Calculated properties

| Formula | System | Theory | Remark | Result |
|---|---|---|---|---|
| PH3 on GaN(10-10) with full OH coverage of the top Ga atoms and full H coverage of the top N atoms (one per atom) | coverage 1.01 per nm², intact | r²SCAN+rVV10 | not checked against measurements | binding energy to the surface (negative if bound) -0.35 eV |
| CH3OH on Rh(211) with 1.7 preadsorbed MeCp ligands per nm² | 1.78 nm² cell | optB88-vdW//rev-vdW-DF2 | the same calculation in rev-vdW-DF2 missed its lab check on clean surfaces; the layer has a lower arrangement that the search missed | ΔE_ads (negative for stable adsorption) -0.86 eV |
| Al(CH3CH(CH2)CH3)3 adsorbed on Al-terminated θ-CuAl2(001) precovered with 1.1 iPr-amd per nm² | 1.83 nm² cell, iPr-amd: N,N'-diisopropylacetamidinate | rev-vdW-DF2 | this method missed its lab check on clean surfaces; an adsorbed state may be short-lived | ΔE_ads (negative for stable adsorption) -0.84 eV |
| Ru(dmbd)(CO)3 adsorbed on Ru(10-15) precovered with 5.9 NH per nm² | 1.69 nm² cell, dmbd: 2,3-dimethylbutadiene | rev-vdW-DF2 | this method missed its lab check on clean surfaces; the layer rearranges into a higher form than its reference, and a lower one may exist; an adsorbed state may be short-lived; the search may have missed a lower arrangement of the layer | ΔE_ads (negative for stable adsorption) -3.04 eV |
| AlI3/Cl-covered γ-TiAl(110) (Al-terminated, 8.8 Cl/nm²) | 1.37 nm² cell | RPBE//rev-vdW-DF2 | the same calculation in rev-vdW-DF2 missed its lab check on clean surfaces; the surface itself rearranges; the layer rearranges into a higher form than its reference, and a lower one may exist; the layer has a lower arrangement that the search missed; the search may have missed a lower arrangement of the layer; may include a further rebuilding of the surface; the layer is metastable | ΔE_ads (negative for stable adsorption) -0.10 eV |
| ZrCp(NMe2)3 adsorbed on bare β-Si3N4(0001) | coverage 0.67 per nm², intact | RPBE-D3//r²SCAN+rVV10 | not checked against measurements; partly dissociated, with a bond stretched by over 18%; the surface is metastable, as it has a lower form | binding energy to the surface (negative if bound) -6.73 eV |
| MoO2(acac)2 on Mo(110) bearing 4.6 O per square nanometre | 1.75 nm² cell, acac: acetylacetonate | rev-vdW-DF2 | this method missed its lab check on clean surfaces | ΔE_ads (negative for stable adsorption) -5.51 eV |
| SF6 adsorbate on a clean Cu2O(111) substrate | coverage 0.81 per nm², intact | rev-vdW-DF2//r²SCAN+rVV10 | not checked against measurements; at best metastable, as a reacted form is lower in r2SCAN+rVV10 | binding energy to the surface (negative if bound) -0.19 eV |
| SiH2Cl2 on fluorinated anatase TiO2(001) (4.7 terminal F/nm²) | coverage 0.78 per nm², intact | HSE06-D3//r²SCAN+rVV10 | not checked against measurements; partly dissociated, with a bond stretched by over 18%; the real surface's reconstruction is left out; at best metastable, as a reacted form is lower in r2SCAN+rVV10 | binding energy to the surface (negative if bound) -0.91 eV |
| iPrOH adsorbed on hydroxylated monoclinic HfO2(001), with 7.6 bridging OH per nm² | coverage 0.95 per nm², intact | ωB97M-V//r²SCAN+rVV10 | not checked against measurements | binding energy to the surface (negative if bound) -1.30 eV |
| N2H4 adsorbed on Si(111), with one Cl on each top Si atom | coverage 0.87 per nm², intact | RPBE-D3//r²SCAN+rVV10 | not checked against measurements | binding energy to the surface (negative if bound) -0.20 eV |
| GeH4 on the Si0.5Ge0.5(100) surface bearing OH on Si and H on Ge of every dimer in the alternate-side configuration | coverage 0.82 per nm², intact | ωB97M-V//r²SCAN+rVV10 | not checked against measurements; one random arrangement of the alloy | binding energy to the surface (negative if bound) -0.33 eV |
| CH3CH(CH3)NH2 adsorbed on Al/Cu-terminated η2-CuAl (001) (b < c < a axis convention) | - | rev-vdW-DF2 | this method missed its lab check | ΔE_ads (negative for stable adsorption) -1.42 eV; formation energy relative to CH4(g), NH3(g) and H2(g) 0.66 eV |
| Co(Me-amd)2 adsorbed on Si-terminated CoSi2(111) precovered with 16.1 Si per nm² | 1.49 nm² cell, Me-amd: N,N'-dimethylacetamidinate | r²SCAN+rVV10//rev-vdW-DF2 | the same calculation in rev-vdW-DF2 missed its lab check on clean surfaces; may be bound too weakly, as this method favours another spin | ΔE_ads (negative for stable adsorption) -4.03 eV; change in adsorption energy relative to the clean surface (positive = weaker binding) 0.18 eV |
| atomic Cl adsorbed on Si-terminated Mo3Si(110) precovered with 7.4 Br per nm² | 1.35 nm² cell | RPBE//rev-vdW-DF2 | the same calculation in rev-vdW-DF2 missed its lab check on clean surfaces | ΔE_ads (negative for stable adsorption) -1.68 eV; change in adsorption energy relative to the clean surface (positive = weaker binding) 1.19 eV |
| HCl/Si-terminated NiSi2(111) with an Ni precoverage of 15.6 nm⁻² | 1.15 nm² cell | rev-vdW-DF2 | this method missed its lab check on clean surfaces | ΔE_ads (negative for stable adsorption) -0.40 eV |
| NiCp2 adsorbed on bare monoclinic ZrO2(-111) | coverage 0.75 per nm², intact | RPBE-D3//r²SCAN+rVV10 | not checked against measurements | binding energy to the surface (negative if bound) -0.82 eV |
| AlMe2(OiPr) adsorbed on hydroxylated β-Ga2O3(010), with 5.8 terminal OH and 5.8 bridging OH per nm² | coverage 0.73 per nm², intact | r²SCAN+rVV10 | not checked against measurements; counts from the monomer, though the vapour can be largely dimers; a bond of the surface opens | binding energy to the surface (negative if bound) -2.23 eV |
| CH4 on an otherwise clean Au(111) surface | coverage 0.86 per nm², intact | r²SCAN+rVV10 | this method missed its lab check; the real surface's reconstruction is left out | binding energy to the surface (negative if bound) -0.18 eV |
| Al(CH3)2Cl adsorbate on the Al termination of RuAl(100) with an existing PF3 adlayer (1.9 PF3 nm⁻²) | 1.07 nm² cell | optB88-vdW//rev-vdW-DF2 | the same calculation in rev-vdW-DF2 missed its lab check on clean surfaces; an adsorbed state may be short-lived | ΔE_ads (negative for stable adsorption) -2.02 eV; change in adsorption energy relative to the clean surface (positive = weaker binding) -0.23 eV |
| Al(CH3)2Cl adsorbed on an Al/Sc-terminated Al3Sc(111) slab already carrying 2.5 Me-amd per nm² | 2.03 nm² cell, Me-amd: N,N'-dimethylacetamidinate | RPBE//rev-vdW-DF2 | the same calculation in rev-vdW-DF2 missed its lab check on clean surfaces | ΔE_ads (negative for stable adsorption) 0.73 eV |
| RuO4 adsorbed on fluorinated rutile SnO2(110) with 4.7 terminal and 4.7 bridging F per nm² | coverage 0.78 per nm², intact | RPBE-D3//r²SCAN+rVV10 | not checked against measurements; depends on the slab's thickness | binding energy to the surface (negative if bound) -0.34 eV |
| SiH2I2 adsorbed on Co/Si-terminated CoSi(100) precovered with 4.3 PF3 per nm² | 1.17 nm² cell | optB88-vdW//rev-vdW-DF2 | the same calculation in rev-vdW-DF2 missed its lab check on clean surfaces | ΔE_ads (negative for stable adsorption) -1.06 eV |
| dicobalt hexacarbonyl tert-butylacetylene adsorbed on hydroxylated bixbyite In2O3(111), with 3.4 bridging OH per nm² | coverage 0.56 per nm², intact | ωB97M-V//r²SCAN+rVV10 | not checked against measurements; a bond of the surface opens | binding energy to the surface (negative if bound) -1.10 eV |